DFT results

According to transition-state theory on HSE06-D3(BJ)//r2SCAN+rVV10, (cyclopentadienyl)tris(dimethylamido)hafnium adsorbed on H-terminated Si(110) (one H per top-layer Si atom) (1.25 nm² cell) (remark: not checked against measurements) has a log10 k_des (k_des in s⁻¹) for desorption of the intact molecule at 150 °C of 11.5 and a log10 k_des (k_des in s⁻¹) for desorption of the intact molecule at 250 °C of 13.0.

At the transition-state theory on optB88-vdW//r2SCAN+rVV10 level, (1,3-cyclohexadiene)(methylcyclopentadienyl)iridium adsorbed on a full inhibitor layer of aniline (bound by aniline → C6H6N* + ½ H2; 5.4 per nm²) on clean (111) facet of Cu (1.48 nm² cell) (remark: not checked against measurements; with estimated vibrations) shows a log10 k_des (k_des in s⁻¹) for desorption of the intact molecule at 150 °C of 11.8.

According to transition-state theory on optB88-vdW//r2SCAN+rVV10, Mo(CO)6 adsorbed on a full inhibitor layer of methanesulfonic acid (bound by MeSO3H → CH3SO3* + ½ H2; 5.6 per nm²) on bare TiN(100) (1.78 nm² cell) (remark: not checked against measurements; with estimated vibrations) has a log10 k_des (k_des in s⁻¹) for desorption of the intact molecule at 150 °C of 12.2 and a log10 k_des (k_des in s⁻¹) for desorption of the intact molecule at 250 °C of 13.0.

At the transition-state theory on rev-vdW-DF2//r2SCAN+rVV10 level, (cyclopentadienyl)tris(dimethylamido)hafnium adsorbed on a full inhibitor layer of CF3COOH (bound by CF3COOH + OH* → C2O2F3* + H2O; 3.4 per nm²), less one molecule per cell, on a-SiO2 with an OH site density of 4.1 sites/nm² (1.45 nm² cell) (remark: not checked against measurements; one patch of a glass that a learned potential made; the slab has a lower form; with estimated vibrations) shows a log10 k_des (k_des in s⁻¹) for desorption of the intact molecule at 150 °C of 12.6.

At the transition-state theory on HSE06-D3(BJ)//r2SCAN+rVV10 level, HfI4 adsorbed on a full inhibitor layer of (dimethylamino)trimethylsilane (bound by SiMe3(NMe2) + H* → SiC3H9* + C2H7N; 2.5 per nm²), less one molecule per cell, on amorphous HfO2 with 6.7 OH per nm² (1.19 nm² cell) (remark: not checked against measurements; it binds more strongly between the inhibitors; one patch of a glass that a learned potential made; with estimated vibrations) shows a log10 k_des (k_des in s⁻¹) for desorption of the intact molecule at 150 °C of -5.5, a log10 k_des (k_des in s⁻¹) for desorption of the intact molecule at 250 °C of -0.9 and a log10 k_des (k_des in s⁻¹) for desorption of the intact molecule at 350 °C of 2.2.

According to transition-state theory on optB88-vdW//r2SCAN+rVV10, tris(tert-butoxy)(hydroxy)silane adsorbed on a full inhibitor layer of butanethiol (bound by BuSH → C4H9S* + ½ H2; 6.1 per nm²), less one molecule per cell, on clean (110) facet of W (1.48 nm² cell) (remark: not checked against measurements; the reference layer relaxed to a lower form; with estimated vibrations) has a log10 k_des (k_des in s⁻¹) for desorption of the intact molecule at 150 °C of 9.0, a log10 k_des (k_des in s⁻¹) for desorption of the intact molecule at 250 °C of 11.0 and a log10 k_des (k_des in s⁻¹) for desorption of the intact molecule at 350 °C of 12.4.

According to transition-state theory on optB88-vdW//r2SCAN+rVV10, tris(tert-butoxy)(hydroxy)silane adsorbed on a full inhibitor layer of butanethiol (bound by BuSH → C4H9S* + ½ H2; 5.7 per nm²), less one molecule per cell, on clean (0001) facet of Ru (1.57 nm² cell) (remark: not checked against measurements; with estimated vibrations) has a log10 k_des (k_des in s⁻¹) for desorption of the intact molecule at 150 °C of 8.6, a log10 k_des (k_des in s⁻¹) for desorption of the intact molecule at 250 °C of 10.8 and a log10 k_des (k_des in s⁻¹) for desorption of the intact molecule at 350 °C of 12.2.

At the transition-state theory on HSE06-D3(BJ)//r2SCAN+rVV10 level, H2 adsorbed on a full inhibitor layer of butylphosphonic acid (bound by BuPO3H2 + OH* → PC4H10O3* + H2O; 3.4 per nm²) on a-MoO3 with 4.1 OH/nm² (Mo native oxide model) (1.46 nm² cell) (remark: r2SCAN+rVV10 missed its lab check on layers' densities and losses; one patch of a glass that a learned potential made; the reference surface relaxed to a lower form) shows a log10 k_des (k_des in s⁻¹) for desorption of the intact molecule at 150 °C of 12.7, a log10 k_des (k_des in s⁻¹) for desorption of the intact molecule at 250 °C of 12.7, a log10 k_des (k_des in s⁻¹) for desorption of the intact molecule at 350 °C of 12.7 and a log10 k_des (k_des in s⁻¹) for desorption of the intact molecule at 450 °C of 12.7.